First-principles data

PBE0-D3(BJ) on r2SCAN+rVV10 geometries run on amorphous HfAl2O5, one Kr atom, at one cell's bottleneck, in a ring of 4 Al, 2 Hf and 6 O atoms, centred 1.14 Å from the nearest atom of the undisturbed glass, closest contact Kr to O 2.47 Å (remark: not checked against measurements; a learned potential made the glass; bonds of the glass change; one of the path's saddles is unconfirmed, so the barrier may be too low; a lower path may be missing) finished: barrier to permeation (highest point of the easiest path through the glass, relative to the free gas) = 6.61 eV, barrier to diffusion (highest point of the easiest path through the glass, relative to the lowest site) = 4.03 eV
rev-vdW-DF2 run on unmodified NiAl (110) surface, ordered monolayer of the phosphonic acid C8H19O3P (R-PO(OH)2 → RPO3H* + ½ H2, R = octyl) (remark: this kind of calculation missed its lab check) finished: packing density with the lowest energy per molecule (out of 3.46 and 4.33) = 4.33 molecules/nm²
LAK on r2SCAN geometries run on InAlP2 (P-4m2) with Zn on 3.12% of the In sites (3.4×10²⁰ cm⁻³), ordered alloy, periodic array of neutral dopants, at the undoped r2SCAN lattice, no spin-orbit coupling (remark: the same calculation in HSE06 missed its lab check) finished: theoretical change in the band gap on doping (between the host-like band edges) = -0.019 eV
LC-ωPBE-D3(BJ)/SMD//B3LYP-D4 run on aqueous Si–H oxidation of SiH2(OH)-H with H2O2 as the oxidant, 3 extra explicit H2O, [etchant] = 1 M, multistep oxidation pathway (remark: this method missed its lab check; the change with temperature is unreliable) finished: log10 of the Eyring rate per bond in s⁻¹ (80 °C, 1 mol/L of etchant) = -7.5
HSE06 hybrid DFT run on alpha-quartz silicon dioxide (P3_221), pair made of a Na interstitial defect and a substitutional C impurity at the Si site, ground-state structure at each charge state q (remark: not checked against measurements) finished: transition level above valence band (+1/0) = 5.53 eV, pressure coefficient of the transition level's height above the valence band (+1/0) = 226 meV/GPa, pressure coefficient of the transition level's depth below the conduction band (+1/0) = -121 meV/GPa
PBEsol on HSE06 geometries run on HfZrO4 (HZO) (Pc), substitutional Co impurity at the Hf site, polar orthorhombic phase, Hf and Zr in alternate (001) planes, charge -2, spin 3/2, about C1 symmetry, nucleus: Hf with 7 O at 2.04 to 2.30 Å, 3.71 Å from the atom with the most spin finished: net spin on the atom (in its Voronoi cell) = 0.003 electrons
HSE06 on r2SCAN geometries run on indium gallium oxide (amorphous, 3 In per 1 Ga), O atom (bonded to 2 In and 1 Ga; 3.85 Å from the defect) at two interstitial H from a split H2 (charge 0; as one H on metal and a hydroxyl; the metals nearest to either H are In at 1.9 Å, In at 2.4 Å, Ga at 2.4 Å, In at 2.5 Å and In at 2.9 Å) (remark: such values missed their lab check; a learned potential made the glass) finished: quadrupole coupling C_Q of ¹⁷O = 3.92 MHz
LAK on r2SCAN geometries run on gallium zinc oxide (amorphous, 1 Ga per 1 Zn), Zn atom (bonded to 4 O; to 3 O without the defect; 3.58 Å from the defect) at an O vacancy holding one H (charge -1; as H on metal; the missing O was bonded to 2 Ga and 1 Zn; nearest metals Ga at 1.2 Å, Ga at 1.7 Å, Zn at 2.7 Å, Ga at 3.5 Å and Zn at 3.6 Å) (remark: such values missed their lab check; a learned potential made the glass; metals trap two of the electrons) finished: quadrupole coupling C_Q of ⁶⁷Zn = -26.9 MHz